Calculated properties

compound, space group, case, method, remark, result
TbC₃O₆H₃, "R3m, no. 160", "neutral Vac_H, 26-atom supercell", PBEsol, -, density of electronic states g(E) within roughly 0.4 eV on either side of the Fermi level 0.475 states/eV per atom; spin polarization near E_F -99.99 %; net spin magnetisation per cell 11 μB; largest on-site spin moment 5.816 μB
(110) MoGeSi surface, "P4/mmm, no. 123", slab thickness = 9.2 Å, PET-OMat-S (machine-learned potential), -, γ_surf 1.7 J m⁻²
Ti₃CrN₄, "R3̄m, no. 166", -, r2SCAN, -, "speed of sound (shear waves, polycrystal) 5.925 km s⁻¹; Debye characteristic temperature from elastic data 927.0 K"
Li₂InSbSe₄, "I4̄m2, no. 119", -, r2SCAN, -, lattice parameter along the a axis 5.617 angstrom; c 11.33 angstrom; calculated density 5.263 g/cm3; mean nearest-neighbour distance 2.782 angstrom; minimum interatomic distance 2.737 angstrom
Nb₂NiSi₂, "Immm, no. 71", "neutral Vac_Nb, 35-atom supercell", r2SCAN, -, average outward movement of the atoms coordinating the defect site -0.010 angstrom; largest atomic shift in the host crystal 0.122 angstrom
ZrIrPt₂, "P4/mmm, no. 123", "neutral Vac_Pt, 32-atom supercell", r2SCAN, -, density of electronic states g(E) within roughly 0.4 eV on either side of the Fermi level 0.507 states/eV per atom
Pd₅SnSe₂, "I4/mmm, no. 139", "isolated sheet, thickness 1 layer", r2SCAN+D3(BJ), -, energy of cleavage 0.7 J m⁻²
ordered Y₂GaSn₁.₅Ge₀.₅, "Cm, no. 8", -, MACE-MPA-0 (machine-learned potential), -, arithmetic mean of the Voigt and Reuss shear moduli 32.51 GPa; polycrystalline Young's modulus (Hill) 83.18 GPa; maximum zone-centre vibrational frequency of the computational cell 184.2 cm-1; energy relative to the composition-weighted average of Y₂GaGe₂ and Y₂GaSn₂ in their Immm forms 15.01 meV/atom; isotropic Poisson ratio (VRH) 0.279; longitudinal sound speed in the polycrystalline material 4.153 km s⁻¹
(100) SrPd₂Sb₂ surface, "P4/nmm, no. 129", slab thickness = 13.9 Å, r2SCAN+SOC, -, E_vac − E_F 4.1 eV
PdAg₃, "Pmmn, no. 59", -, HSE06, -, calculated band gap 0.0 eV
(100) Sc₄FeCo₃ surface, "I4/mmm, no. 139", slab thickness = 4.3 Å, PBEsol+SOC, -, magnetization M 0.3 μB per atom
Ta₂Nb₄CN₅, "P6̄m2, no. 187", "neutral Nᵢ, pure-element reservoirs, 48-atom supercell", vdW-DF3-opt2, doubtful: it includes the strain energy of another functional's geometry, defect formation enthalpy ΔH_f 2.4 eV
MgCd4Se5, Cm, "(010) surface, 4.3 Å film", HSE12s, -, E_vac − E_CBM 3.5 eV
(001) BiAlO₃ surface, "Pcca, no. 54", slab thickness = 4.9 Å, GW (G0W0 from r2SCAN), -, calculated band gap 4.6 eV
Sr₄In₂Ga, -, "(101̄1)-cut slab, ≈14-Å-thick layer, indices in the ordered crystal's lattice basis", optB88-vdW, -, density of electronic states g(E) within roughly 0.2 eV on either side of the Fermi level 0.909 states/eV per atom
La₆Pd₁₃Zn₄, "Im3̄m, no. 229", "Co_Pd (6-fold site), substituted fraction x = 1/26", HSE06, doubtful: it includes the strain energy of another functional's geometry, substitution energy E_sub 2.5 eV
(101̄0) Ti₃Cu₄Si₂ surface, "P6̄2m, no. 189", slab thickness = 10.5 Å, HISS, doubtful: it includes the strain energy of another functional's geometry, γ_surf 2.4 J m⁻²
LiSrBi, "Pnma, no. 62", "Ba_Sr, substituted fraction x = 1/8", HSE06, -, substitution energy E_sub 0.0 eV
PdNi7Ge2Si6, Pm, "neutral Ni vacancy (next to 4 Ni and 6 Si), 32-atom cell", vdW-DF2, -, density of electronic states g(E) within roughly 0.4 eV on either side of the Fermi level 0.319 states/eV per atom
(110) TiPtCuAl surface, "F4̄3m, no. 216", slab thickness = 10.8 Å, r2SCAN, -, mean nearest-neighbour distance 2.581 angstrom; slab thickness between the outermost nuclei 8.723 angstrom; minimum interatomic distance 2.504 angstrom
NaCdSb, P4/nmm, "neutral Cd-on-Sb antisite, 24-atom cell", r2SCAN, -, average outward movement of the atoms coordinating the defect site -0.022 angstrom; largest atomic shift in the host crystal 0.101 angstrom
Cs₂RbTaS₂Se₂, "Fmm2, no. 42", -, r2SCAN, -, calculated density 4.104 g/cm3; mean nearest-neighbour distance 2.753 angstrom; lattice parameter along the a axis 10.85 angstrom; unit-cell edge length b 13.34 angstrom; c 8.441 angstrom; mean interatomic distance between rubidium and its 6 nearest neighbouring atoms 3.593 angstrom
(100) PtPd₆Au₂ surface, "C2/m, no. 12", slab thickness = 4.2 Å, EAM (force field), -, γ_surf 1.7 J m⁻²
scheelite-type YVO₄, "I4₁/a, no. 88", "In_V, substituted fraction x = 1/4", PBEsol, -, net spin magnetisation per cell 2.001 μB; largest on-site spin moment 0.300 μB
Mn₂Ga₅, "P4/mbm, no. 127", -, PBEsol, -, ΔE_f -0.2 eV per atom
WMo₈Pt₃, "P2/m, no. 10", "neutral Vac_Pt (next to 12 Mo), 24-atom supercell", v2-sregTM, -, density of electronic states g(E) within roughly 0.4 eV on either side of the Fermi level 0.908 states/eV per atom
Ga₄Al₃P₃As₄, "Cm, no. 8", "neutral As_Al (next to 1 As and 3 P), pure-element reservoirs, 28-atom supercell", LDA, doubtful: it includes the strain energy of another functional's geometry, defect formation enthalpy ΔH_f 2.5 eV
(100) La₂Ni₂In surface, "P4/mbm, no. 127", slab thickness = 7.5 Å, r2SCAN, -, mean nearest-neighbour distance 2.591 angstrom; slab thickness between the outermost nuclei 6.581 angstrom; minimum interatomic distance 2.443 angstrom
inverse spinel NiGa₂O₄, "Imma, no. 74", "N_O (next to 3 Ga and 1 Ni), substituted fraction x = 1/16", r2SCAN, not the ground state, lattice parameter along the a axis 5.820 angstrom; unit-cell edge length b 5.898 angstrom; c 8.179 angstrom; average distance from the dopant site to its 4 nearest neighbors 1.932 angstrom; change in average atomic volume -0.323 %
NbCo₃, -, "(0001)-cut slab, ca. 14 Å thick", HSE06, -, calculated band gap 0.0 eV
MgZr3N4, I4/mmm, -, LDA, -, density of electronic states g(E) within roughly 0.4 eV on either side of the Fermi level 0.220 states/eV per atom
(112̄0) CsMnBiCl₆ surface, "P312, no. 149", slab thickness = 6.8 Å, AM05, -, VBM depth below vacuum 6.3 eV